Formula; Space group; Method; Average volume per atom [Å³ per atom]
HfZr3Pd4Ge4; Pm; PET-OMat-S+D3(BJ) (machine-learned potential); 17
MgTaRu2; Fm-3m; r2SCAN meta-GGA; 15
Ca4Se3; R-3m; DFT (PBEsol); 28
LaCuRuGe2; F222; DFT (PBEsol); 18